Computed values

the reaction RuF* → Ru* + F* on Ru(0001) by rev-vdW-DF2 (remark: this method puts whole depositions too far uphill) => surface reaction energy ΔE, each adsorbate in its own cell 0.70 eV
MoO2Br2* + BH2* → MoO2Br* + BH2Br* on Mo(110) by RPBE//rev-vdW-DF2 (remark: this method puts whole depositions too far uphill) => surface reaction energy ΔE, each adsorbate in its own cell 0.64 eV
reaction Cu(iPr-amd)* → Cu(CH3CH(CH3)NC(CH3)NC(CH3)CH3)* + H* on Cu(111), iPr-amd: N,N'-diisopropylacetamidinate by rev-vdW-DF2 (remark: this method puts whole depositions too far uphill) => surface reaction energy ΔE, each adsorbate in its own cell -0.06 eV
otherwise clean 1 ML Ge/Si(001)-(2×1), reaction GeH2* → GeH* + H* (decomposition of an adsorbed fragment; the group's H moves to a surface Ge atom that is bonded to its site) bridging neighbouring atoms of two dimers in one row (Ge and Ge), 2.36 nm² surface cell by RPBE//r2SCAN+rVV10 (remark: not checked against measurements; the reference surface relaxed to a lower form) => energy of reaction 0.05 eV, ΔEr (product at best site found) -0.46 eV
amorphous Si3N4 with 4.3 NH2 and 4.3 NH per nm², reaction CF3COOH → O2CCF3* + H* (opening one of the surface's Si-N bonds), 1.16 nm² cell by r2SCAN+rVV10 (remark: not checked against measurements; its edge-sharing tetrahedra may be unusually reactive; one patch of a glass that a learned potential made; the slab has a lower form) => reaction energy before product desorption, relative to the separated reactants -1.53 eV
the reaction Mo((CH3)3CN)* → Mo* + (CH3)3CN* on Mo/Si-terminated tetragonal MoSi2(110) by optB88-vdW//rev-vdW-DF2 (remark: this method puts whole depositions too far uphill) => surface reaction energy ΔE, each adsorbate in its own cell -0.21 eV
surface reaction CH3CHCHC_ads → CH2CHCHC_ads + H_ads on single-crystal Ni(111) by r2SCAN+rVV10//rev-vdW-DF2 (remark: not checked against measurements) => surface reaction energy ΔE, each adsorbate in its own cell -0.47 eV
Si(100)-(2×1), with one Cl on each dimer atom, etch step (*Si)2(*SiCl)SiCl + HCl(g) → (*Si)2SiCl2 + *SiHCl (HCl breaking the Si-Si dimer bond; doped with P; P in place of a subsurface Si, two bonds from the site), 1.18 nm² cell by HSE06-D3(BJ)//r2SCAN+rVV10 (remark: not checked against measurements; a state is metallic, and so sensitive to the k-mesh; for very heavy doping, and the dopant's effect is uncertain by about 0.1 eV; its electronic state is in doubt) => product energy minus the sum of the isolated reactant energies 0.02 eV
the reaction NHNH* → NHN* + H* on N/Ti-terminated TiN(100) by r2SCAN+rVV10//rev-vdW-DF2 (remark: not checked against measurements) => surface reaction energy ΔE, each adsorbate in its own cell 0.83 eV
methyl-functionalized amorphous SiO2 (model of SiOCH) with 2.8 Si-CH3/nm² and 1.4 OH/nm², reaction O-H* + SiH4 → O-SiH3* + H2, 1.45 nm² supercell by r2SCAN+rVV10 (remark: not checked against measurements; one patch of a glass that a learned potential made; the slab may have a lower form) => reaction energy before product desorption, relative to the separated reactants -1.00 eV, reaction energy including product desorption, relative to the separated reactants -0.96 eV, desorption energy of the gaseous by-product 0.04 eV
the reaction AlH2(N(CH3)3)* → AlH(N(CH3)3)* + H* on Al-terminated Al3Ti(110) by optB88-vdW//rev-vdW-DF2 (remark: this method puts whole depositions too far uphill) => surface reaction energy ΔE, each adsorbate in its own cell 0.22 eV
OH(a) → H(a) + O(a) on the (111) face of iridium precovered with oxygen at 9.7 atoms/nm², surface cell area 1.03 nm² by optB88-vdW//rev-vdW-DF2 (remark: not checked against measurements; the layer rearranges into a higher form than its reference, and a lower one may exist; the search may have missed a lower arrangement of the layer) => surface reaction energy ΔE, each adsorbate in its own cell 0.93 eV